DFT results

Fe2AlGe in P4/mmm; r2SCAN; CIE L* 73; CIELAB red-green coordinate a* 5; CIE 1976 b* coordinate 0.00; C* (CIELAB color) 5